DFT results

r2SCAN+rVV10 gives one Cl2 molecule in glassy TiSi₂O₆ (at one cell's bottleneck, in a ring of 7 Si and 7 O atoms, centred 1.69 Å from the nearest atom of the undisturbed glass, closest contact Cl to O 2.75 Å) (remark: a learned potential made the glass; for the intact gas, which may also react with the glass) a length of the jump through the saddle point of 5.2 Å, a max. net displacement of a matrix atom in the diffusion jump of 1.2 Å, a diffusion barrier of that individual hop from its less stable site, with coarser settings of 0.23 eV and an ETS − E(deeper site) for that single hop at coarser settings of 1.83 eV.